First-principles data

* PtCuGaAl (F-43m): DFT-PBEsol formation energy -0.47 eV/atom